MACE-MPA-0 (machine-learned potential) run on L10 TiAl, -0.5% uniaxial strain along [001] finished: energy relative to the unstrained cell = 0.122 meV/atom, uniaxial stress, positive in tension = -0.482 GPa
PET-OMat-S (machine-learned potential) run on In5AlN4P2 in P3m1, -1% uniaxial strain along [11-20] finished: energy relative to the unstrained cell = 0.502 meV/atom, uniaxial stress, positive in tension = -0.847 GPa
HSE06 run on ordered CoGa0.8Al0.2 in P4/mmm, +1.5% uniaxial strain along [110], other dimensions held finished: energy relative to the unstrained cell = 2.778 meV/atom, uniaxial stress, positive in tension = 5.097 GPa
r2SCAN+D3(BJ) run on ZrSe3 in P2_1/m, +1.6% uniaxial strain along [001], other dimensions held finished: energy relative to the unstrained cell = 0.770 meV/atom, uniaxial stress, positive in tension = 0.687 GPa
rVV10 run on C6Cl4O2 in P21/c, +1.5% biaxial strain in the (001) plane finished: energy relative to the unstrained cell = 0.369 meV/atom, mean in-plane stress, positive in tension = 0.233 GPa
r2SCAN+D3(BJ) run on C6H6N4O2 in P-1, +2% biaxial strain in the (100) plane, other dimensions held finished: energy relative to the unstrained cell = 1.135 meV/atom, mean in-plane stress, positive in tension = 0.937 GPa
MACE-MPA-0+D3(BJ) (machine-learned potential) run on ZnAl4As4S in R3m, -3.6% biaxial strain in the (0001) plane, other dimensions held finished: energy relative to the unstrained cell = 36.72 meV/atom, mean in-plane stress, positive in tension = -7.852 GPa
Stillinger-Weber (force field) run on ordered ZnS0.5Se0.25Te0.25 in P3m1, +1% uniaxial strain along [0001] finished: energy relative to the unstrained cell = 0.709 meV/atom, uniaxial stress, positive in tension = 0.987 GPa
PET-MAD-S 1.6 (machine-learned potential) run on Ga6P2AsSb3 in P3m1, +2% biaxial strain in the (0001) plane, other dimensions held finished: energy relative to the unstrained cell = 8.560 meV/atom, mean in-plane stress, positive in tension = 2.637 GPa
SOGGA run on ordered Zn0.2Cd0.2Hg0.6S0.4Te0.6 in Pm, -1% biaxial strain in the (001) plane finished: energy relative to the unstrained cell = 1.606 meV/atom, mean in-plane stress, positive in tension = -0.836 GPa
HSE06 run on Pb4Sn3S6Se in Cm, +2% uniaxial strain along [010], other dimensions held finished: energy relative to the unstrained cell = 2.540 meV/atom, uniaxial stress, positive in tension = 1.640 GPa
SevenNet-l3i5 (machine-learned potential) run on SnB2VO6 in R-3, -1.6% uniaxial strain along [0001] finished: energy relative to the unstrained cell = 0.629 meV/atom, uniaxial stress, positive in tension = -1.136 GPa
r2SCAN+D3(BJ) run on Sn5S6Te4 in P3m1, -1.6% biaxial strain in the (0001) plane (remark: doubtful) finished: energy relative to the unstrained cell = 4.991 meV/atom
r²SCAN run on AgHg2GaTe4 in I-42m, -2.25% biaxial strain in the (001) plane, other dimensions held finished: energy relative to the unstrained cell = 10.30 meV/atom, mean in-plane stress, positive in tension = -2.309 GPa
PBEsol run on ordered SnSe0.75Te0.25 in Cmmm, +2.4% biaxial strain in the (010) plane finished: energy relative to the unstrained cell = 13.44 meV/atom, mean in-plane stress, positive in tension = 3.086 GPa
r²SCAN run on delafossite AgInO2, +1.2% shear strain between [11-20] and [0001] finished: energy relative to the unstrained cell = 0.097 meV/atom, shear stress = 0.115 GPa